Calculated properties

Ag$_4$BC in No. 123 | r²SCAN | mass density: 8.613 g/cm3 | average distance from each atom to its closest neighbor: 2.417 Å | average bond length from B to its 8 closest atoms: 2.414 Å | average bond length from C to its 8 closest atoms: 2.432 Å